Computed values

| formula | case | method | remark | ΔG‡(80 °C, largest rise from reactants or any earlier minimum) [kJ/mol] | log10 of the Eyring rate constant per bond (s⁻¹) at 80 °C and 1 M etchant |
|---|---|---|---|---|---|
| HF₂⁻-induced splitting of the Si–N bond of the water-solvated silicon nitride cluster Si(OH)₃-NHSiH₃ | no extra explicit waters, [etchant] = 1 mol/L, by an associative mechanism | ωB97M-V/SMD//B3LYP-D4 | this method missed its lab check; the change with temperature is unreliable; with so few waters the barrier may be far off; ωB97M-V's Si-N barriers are far below those from measured etch rates | 44.7 | 6.2 |